Calculated properties

Ga-on-Si substitution near the Si3N4/polar GaN interfaces, 1.7 Å into amorphous Si3N4 from interface 1 (Ga face, (0001), of GaN), site bonded to 4 N / r2SCAN (remark: one site in one model; one charge is only metastable; the glass itself may hold the carrier; the same calculation in HSE06 missed its lab check) / Fermi level position above the GaN VBM where the stable charge state changes between 0 and -1 0.29 eV
thermal ALD of Pt on Pt(111) using Pt(CH3)2(CO)2 and H2O2, doses: 10 Pa for 2 s then 100 Pa for 10 s, with 5 s purges / a mean-field microkinetic model on r2SCAN+rVV10//rev-vdW-DF2 (worse than guessing on published processes) (remark: this model missed its lab check; the model has no sink for the precursor's carbon, so any that stays limits growth; saturation is unsure, as dense layers rebuild the surface; self-limited growth) / net growth per cycle of platinum at a deposition temperature of 200 °C 9.2 atoms/nm² / net growth per cycle of platinum at a deposition temperature of 300 °C 6.7 atoms/nm² / net growth per cycle of platinum at a deposition temperature of 400 °C 5.5 atoms/nm²
fluorinated bixbyite In2O3(111), F areal density 3.4 × 10¹⁴ cm⁻², reaction In(NH2)2* + F* + NH3(g) → In(NH2)3* + HF(g) at a top In atom (originally bonded to 3 O and 3 F), 1.78 nm² supercell / r2SCAN+rVV10 (remark: not checked against measurements) / reaction energy of the ligand's uptake 0.92 eV
the aqueous oxidation of the Si-Si bond of SiF3-Si(GeH3)3 (a cluster model of SiGe) by peracetic acid, 3 further explicit waters, etchant at 1 mol/L, multistep oxidation / PBE0-D3(BJ)/SMD//B3LYP-D4 (remark: this method missed its lab check) / effective activation Gibbs energy at 25 °C (maximum rise above the lowest preceding minimum, reactants included) 41.8 kJ mol⁻¹ / log10 k (Eyring, per bond, k in s⁻¹, 25 °C, 1 M etchant) 5.5
pristine (10-10) face of GaN, ordered monolayer of the sulfonic acid C6H6O3S (R-SO3H → RSO3* + H*, R = phenyl, H* on a surface anion) / r2SCAN+rVV10 on rev-vdW-DF2 geometries (remark: not checked against measurements; a small difference, which magnifies errors) / ΔE_rxn per additional molecule for a coverage change from 2.43 to 3.04 nm⁻² (exothermic if negative) -4.4 eV / ΔE_rxn per additional molecule for a coverage change from 3.04 to 4.06 nm⁻² (exothermic if negative) -2.8 eV
aqueous reaction NH2OH + H16OSi10 (SMILES O[SiH]1[SiH]2[SiH2][SiH]3[SiH2][SiH]([SiH2]2)[SiH2][SiH]1[SiH2]3) → H17NO2Si10 (SMILES NO[Si]1(O)[SiH]2[SiH2][SiH]3[SiH2][SiH]([SiH2]2)[SiH2][SiH]1[SiH2]3) + H2, pure water as a continuum only, non-dissociated solutes at 1 mol/L / r2SCAN-D4/SMD//B3LYP-D4 (remark: checked against only a few measurements) / ΔG of reaction (25 °C) -70.3 kJ mol⁻¹
monoclinic HfO2 [P21/c], interstitial Ni, net spin 0 μB at charge 0 and 1 μB at charge -1 / DD-r2SCAN (remark: a lower electronic state was found; one charge is never the lowest (negative U); such values missed their lab check) / lattice relaxation energy in charge state 0, starting from the relaxed structure of charge state -1 1.25 eV / SHR in charge state 0, from the geometry of charge state -1 30 / effective phonon energy ħΩ in charge state 0, along the 0/-1 configuration coordinate 36 meV / effective phonon energy ħΩ in charge state -1, along the 0/-1 configuration coordinate 32 meV
InGaZnO4 [No. 10], N–N defect pair (N_O–N_O), Ga and Zn ordered in rows, charge +2, spin 1, on the O site with 2 Ga and 2 Zn at a mean 1.99 Å and the O site with 3 In and 1 Zn at a mean 2.12 Å, about C1 symmetry, nucleus: N with 1 N at 1.29 Å, 1 Ga at 2.00 Å and 2 Zn at 2.08 to 2.19 Å, part of the defect, 1.29 Å from the atom with the most spin / HSE06 (remark: the ground state is unsure) / smallest-magnitude principal value of the ¹⁴N hyperfine tensor -5.72 MHz / ¹⁴N HFC principal value Aii (second largest in magnitude) 13.4 MHz / largest-magnitude principal component of the nitrogen-14 hyperfine interaction 30.8 MHz / core-polarization correction to the ¹⁴N Fermi-contact hyperfine coupling -17.9 MHz
reaction HfNCl* + H* → HfN* + HCl* on Hf/N-terminated HfN(100) / r2SCAN+rVV10//rev-vdW-DF2 (remark: the same calculation in rev-vdW-DF2 missed its lab check; freeing the products takes more than this barrier; the path's real top is probably higher; only an estimate, as no saddle converged; a reactant or product has no intact minimum) / barrier height from the separately adsorbed reactants 3.37 eV
hydroxylated α-Al2O3 (0001) facet with bridge-bonded OH at a surface concentration of 15.3/nm², Cu atom (in C8H17Cu2N2; bonded to N and Cu, and to O of the surface; one of 2 alike) of the adsorbed product of the step O-H* + [Cu(iPr-amd)]2 → O-Cu2(iPr-amd)* + HiPr-amd (iPr-amd = N,N'-diisopropylacetamidinato), adsorption density 0.73 nm⁻² / HSE06 ΔSCF on r2SCAN+rVV10 geometries (remark: its lab check passed, but had no case like this; its calibration, in a metal, may not carry over; the product may have lower forms; less sure for a transition metal in a compound) / Cu 2p3/2 binding energy (referenced to the vacuum level of the adsorbate-free surface, calibrated to one measured line) 936.73 eV
bond scission in adsorbed CH3CH(CH3)OH yielding CH3CH(CH3)O* + H* on the Si/Ti-terminated (131) plane of the C54 polymorph of TiSi2 (Miller indices for a < b < c) / harmonic transition-state theory on optB88-vdW//rev-vdW-DF2 (remark: the same calculation in rev-vdW-DF2 missed its lab check on barriers) / log₁₀ of the forward rate constant kf (s⁻¹) at 200 °C 9.3 / log₁₀ of the forward rate constant kf (s⁻¹) at 300 °C 9.9 / log₁₀ of the forward rate constant kf (s⁻¹) at 400 °C 10.4 / log10 of the reverse rate constant in s⁻¹ at 300 °C, per site at unit coverages 2.4 / log10 of the reactive uptake coefficient per gas-surface collision at T = 300 °C 0.0
freestanding (110)-oriented tetragonal ZrO2 (P42/nmc) thin film with a thickness of 6 cation layers, indexed to lattice parameters 3.6, 3.6 and 5.2 Å, peroxo groups on both faces, from 1 added O per 26 Å² cell on each / LDA on r2SCAN+rVV10 geometries (remark: not checked against measurements; the bare film is only metastable; it may have no barrier to the lower form; only metastable) / adsorption energy per O atom as peroxide, relative to the bare film and O2 (negative if favorable) -0.596 eV
Ni2Al3 [No. 164], vacancy-mediated Y diffusion, replacing nickel, with a nickel-site vacancy as its partner / RPBE on r2SCAN geometries (remark: not checked against measurements; activation energies built on it missed their lab check) / in-plane migration barrier, (001) plane 2.88 eV / upper limit on the migration energy for diffusion in all three dimensions 3.07 eV / E_saddle,max (solute hops) − E_min (solute–vacancy pair) 2.88 eV
WC [P-6m2], (01-12) surface, WC-type structure, 16.1 Å slab, relaxed in the 1×1 cell, cut between atomic planes 0.41 Å apart, with C outermost on one side and W on the other, on the side cut with W outermost, for the C atom 0.69 Å below the outermost atom / r2SCAN (remark: r2SCAN probably overstates the clean faces' magnetism) / outward relaxation relative to the bulk-terminated position -0.02 Å / lateral atomic relaxation from the bulk-truncated position 0.03 Å / q_Bader -1.41 e / shortest C-W interatomic distance 2.155 Å / site-resolved magnetic moment 0.02 μB
aqueous-phase Sn–O bond scission by HF + H3O⁺ in the SnO2 model cluster Sn(OH)3-OSn(OH)3, via initial addition of the incoming ligand to the metal, 1 M etchant as a preformed complex, 3 added explicit waters / ωB97M-V/SMD//B3LYP-D4 (remark: this method missed its lab check; includes the metal's uptake of water; the metal may hold too few waters; forms with a further bridge, which can be much lower, were left out) / Gibbs free energy of association of the separated reactants into the reactant complex at 25 °C -118.1 kJ mol⁻¹ / Gibbs free energy of the first transition state (Sn-F bond formation and 2 H transfers) relative to the separated reactants at 25 °C -81.9 kJ mol⁻¹ / relative Gibbs energy of the post-reaction complex (25 °C, separated reactants as zero) -133.1 kJ mol⁻¹
Se vacancy with added NH near the interface of amorphous HfO2 on monolayer WSe2, at a depth of 1.6 Å in single-layer WSe2 from interface 1 / HSE06+D3(BJ) (remark: one site in one model; not checked against measurements) / E_bind (>0 = bound) relative to free NH•, charge 0 before and after 6.72 eV / E_bind (>0 = bound) relative to free NH•, charge -1 before and after 5.92 eV / binding energy (positive if bound) relative to a free NH radical (Fermi level at the VBM of monolayer WSe2) 6.72 eV / binding energy (positive if bound) relative to a free NH radical (Fermi level at mid-gap of monolayer WSe2) 6.72 eV
a-GaZnO (Ga:Zn = 1:2), O atom (of a hydroxyl; neighbours Ga at 1.88 Å (which has 4 O), Zn at 1.99 Å (4 O); H at 0.989 Å; 0.99 Å from the defect) at interstitial H (charge +1; as a hydroxyl; nearest metals Ga at 2.4 Å, Zn at 2.4 Å, Zn at 2.4 Å, Zn at 2.7 Å and Zn at 2.9 Å) / r2SCAN with a full core hole (remark: such values missed their lab check; a learned potential made the glass; includes a lasting rearrangement of the glass) / E_onset(with defect) − E_onset(without defect) for the same atom's O K-edge absorption 1.78 eV / E_centroid(with defect) − E_centroid(without defect) for the same atom's O K-edge absorption 0.96 eV
hafnon (HfSiO4), La–vacancy defect pair (La_Hf–V_O), charge +2, spin 1/2, about C1 symmetry, nucleus: O with 1 Si at 1.60 Å, 1 Hf at 2.13 Å and 1 La at 2.43 Å, 2.41 Å from the atom with the most spin / PBEsol on HSE06 geometries (remark: the defect's images may have set the spin's place) / ¹⁷O Fermi contact term -3.04 MHz / ¹⁷O anisotropic HFCC A_aniso (A∥ = A_iso + 2A_aniso) -18.2 MHz / oxygen-17 quadrupole coupling constant (QCC) 3.48 MHz / atomic spin population (Voronoi partitioning) 0.110 electrons
Ge-O bond cleavage of cluster GeH(SiH3)2-OH (modelling SiGe) by aqueous OH⁻, 3 extra explicit H2O, [etchant] = 1 M, associative pathway / ωB97M-V/SMD//B3LYP-D4 (remark: this method missed its lab check; the change with temperature is unreliable) / effective activation Gibbs energy at 80 °C (maximum rise above the lowest preceding minimum, reactants included) 47.5 kJ mol⁻¹ / log10 k (Eyring, per bond, k in s⁻¹, 80 °C, 1 M etchant) 5.8
Ge(100)-(2×1), with one H on each dimer atom, Cl atom (in ClFH; bonded to H and F) of reacted ClF3 (split into ClF (on H) and 2 × F (on Ge)), coverage 0.78 per nm² / r2SCAN+rVV10 (remark: other products may be lower) / d_Cl-H 1.62 Å / d_Cl-F 1.79 Å / vertical position with respect to the top non-H surface atom prior to adsorption 2.5 Å
dangling bond on a Ga atom bonded to three N, with H added, near the interface of SiO2 on the polar orientations of GaN, SiO2/GaN interface 1, gallium-polar (0001) orientation of the GaN, 0.6 Å into the GaN / r2SCAN (remark: one site in one model; a lower structure may be missing; not checked against measurements) / binding energy (positive if bound) relative to interstitial H 4.8 Å into the GaN, Fermi level at mid-gap of GaN 1.03 eV / energy to release H into an interstitial site 4.8 Å into GaN, Fermi level at the GaN conduction-band minimum 2.99 eV
bilayer of GaSe-type GaInSe2 (Se-Ga-In-Se from the bottom) in AbbA CbbC stacking, site letters run upward through the stack, cations lowercase and anions uppercase / HSE06 on r2SCAN+rVV10 geometries (remark: not checked against measurements) / calculated energy gap 1.84 eV
low-cristobalite SiO2(101) (single-silanol coverage: 4.9 nm⁻²), band of the skeletal bend at N bonded to two C, Hf and Zn (mixed with the skeletal bend at Hf bonded to three N and O; Zn-N stretch of N bonded to two C, Hf and Zn; one mode per cell) at the reacting site after the step Zn-O-H* + Hf(NMe2)4 → Zn-O-Hf(NMe2)3* + HNMe2 (earlier: ZnMe2 binds at O-H and loses Me as CH4, then H2O replaces the grafted group's Me with OH, releasing CH4), 1.6 nm² surface cell / PBEsol (remark: not checked against measurements; the product may have lower forms) / infrared intensity I⊥ (per cell, field perpendicular to the surface plane) 2.0 km/mol
O interstitial near the Si2N2O–Si(001) interface, 8.2 Å into the Si from interface 1, bonded to 2 Si at charge 0, Fermi level at the VBM of Si, against O2 molecules / r2SCAN (remark: one site in one model; not checked against measurements) / ΔHf (q = 0) -2.84 eV